* CoAs2O6 (P-31m), (10-11) surface, 12.1 Å film: DFT (r2SCAN) (remark: not the ground state) total magnetic moment per atom 0.3 μ_B/atom
* normal spinel Mg₂O₄Sn: hybrid DFT (HSE06) calculated E_gap 3.8 eV
* Ba₂O₆SrW (C2/m): DFT (r2SCAN) calculated E_gap 3.3 eV
* AuC₂Ti₄Zn (P6̄m2), (112̄0)-oriented surface, 4.5 Å slab: hybrid DFT (HSE06) (remark: doubtful: it includes the strain energy of another functional's geometry) γ_surf 2.3 J/m^2
* AlNiW (Cmmm), (100)-oriented surface, 8.1 Å slab: SOGGA (remark: doubtful: it includes the strain energy of another functional's geometry) γ_surf 2.7 J/m^2
* Ca2HgI4 (R-3m), sheet, 1 layer: HISS+SOC E_vac − E_CBM 2.4 eV
* Al₄As₃GaP₂ (Cm), zinc incorporated on the aluminum sublattice (site 3 of 4), substitution level 1/12: hybrid DFT (HSE06) (remark: doubtful: it includes the strain energy of another functional's geometry) substitution energy 1.8 eV
* InNZr₃ (Cmcm): hybrid DFT (HSE06) N(E) within ~0.4 eV of E_F 0.412 states/eV per atom
* AlCo₂Si₂ (P3̄m1): optB86b-vdW N(E) within ~0.4 eV of E_F 0.334 states/eV per atom
* fluorite CaF₂: hybrid DFT (HSE06) onset of the high-absorption region (α ≥ 10/μm) 10.17 eV, reflectivity at 589 nm 3.054 %, optical constant n at 589 nm 1.423, imaginary part of the refractive index at 589 nm 0.000, optical constant n at 193 nm 1.487, imaginary part of the refractive index at 193 nm 0.000; vs expt.: refractive index 1.43 (typical value)
* C₃N₄OZr₈ (R3̄m), silicon incorporated on the carbon sublattice, substitution level 1/6: DFT-PBEsol N(E) within ~0.4 eV of E_F 0.289 states/eV per atom
* ZrSSe (Pm): r2SCAN+D3(BJ) lattice parameter a 6.460 Å, lattice constant b 3.732 Å, unit-cell parameter c 12.04 Å
* ClLi (P6₃/mmc): HSE06+SOC calculated widest band gap in the vicinity of the Fermi level 7.935 eV, calculated gap between the highest occupied and lowest unoccupied levels 7.935 eV; vs expt.: ClLi (NaCl structure, Fm-3m): band gap 9.5 eV (approximate value)
* HfW3C4 (P-1), Nb substituting for W (site 2 of 2), 1 in 12: DFT (r2SCAN) (remark: doubtful: the cells may differ in a second way, such as a distortion that only some of them made, so their differences needn't come from the stated change) N(E) within ~0.4 eV of E_F 0.285 states/eV per atom
* CuIrS₂ (P2/m), (100)-oriented surface, 11.8 Å slab: DFT-PBEsol calculated E_gap 0.2 eV
* ZnBi2MnO6 (R3), neutral O interstitial, 30-atom cell: r2SCAN+rVV10 total spin magnetic moment of the cell 9 Bohr magnetons, maximum atom-resolved spin moment 2.562 Bohr magnetons
* rock-salt NZr, rhodium incorporated on the zirconium sublattice, substitution level 1/16: PET-OMat-S (machine-learned potential) substitution energy 4.4 eV
* Sc2Ru3In (Cmmm), (100) surface, 8.8 Å film: hybrid DFT (HSE06) (remark: doubtful: it includes the strain energy of another functional's geometry) γ_surf 2.0 J/m^2
* Hf₂NiTi (P4/mmm), (110)-oriented surface, 11.0 Å slab: DFT (LDA) N(E) within ~0.2 eV of E_F 1.162 states/eV per atom
* AlGeSc, slab cut parallel to the (100) plane, slab thickness of about 8 Å, indexed in the ordered cell, Al atoms nearest the surface replaced with Ga: hybrid DFT (HSE06) work function φ 3.1 eV
* MgZn5O6 (C2/m), (100) surface, 12.8 Å film: EV93 ionization energy 4.3 eV
* CoMn₂Sn (F4̄3m), (110)-oriented surface, 8.4 Å slab: DFT-PBEsol (remark: doubtful: the cells may be in different spin or electronic states, so their differences needn't come from the stated change) γ_surf 1.9 J/m^2
* S₃Se₄Sn₄Te (R3m): hybrid DFT (HSE06) calculated widest band gap in the vicinity of the Fermi level 0.641 eV, calculated gap between the highest occupied and lowest unoccupied levels 0.641 eV
* Cd₂HgMgS₄ (Pm), neutral hydrogen in an interstitial position, 32 atoms per supercell, pure elements as reference: DFT-PBEsol energy of formation 1.3 eV